Computed values

With B3LYP-D4/C-PCM, we obtain for the intermediate in the aqueous oxidation of the Si-Si bond of Si(OH)3-SiH3 (a cluster model of silicon) by H2O2 with F⁻ (3 further explicit waters, etchant at 1 mol/L, its parts already together, multistep oxidation; at this point: adduct) a d(Si–Si) for the bond to the leaving group of 2.371 Å.
With r²SCAN+rVV10, we obtain for ZrO₂ in the monoclinic P21/c phase with Si on 6.25% of cation sites, the dopants occupying adjacent cation planes in turn, planes perpendicular to the polar-phase b axis (stress-free, Zr30Si2O64 cell) (remark: the monoclinic phase is strongly distorted) a monoclinic angle β of 99.0 ° and a cell volume normalized per cation site of 34.78 Å³.
Calculations on one impact of a neutral 35 eV Ar atom on Si(100)-(2×1), with one Br on each dimer atom (incident along the normal, aimed at a point 0.1 Å from the middle of the widest gap between the top atoms, on a line that passes 1.90 Å from Si 1.2 Å below the top and 0.15 Å from Si 2.5 Å below the top, slab at 0 K, at the moment of the greatest force on the projectile) with r²SCAN+rVV10 on r²SCAN geometries (remark: not checked against measurements; one trajectory, not a mean) yield a potential energy V (zero for the slab at rest with the projectile far away) of 17.88 eV.
With GGA-PBEsol, we obtain for rs-AlN with 50 cation% Lu (stress-free, one quasi-random Al24Lu24N48 cell) (remark: the same calculation in HSE06 missed its lab check) a computed Eg (counting any defect levels) of 0.88 eV.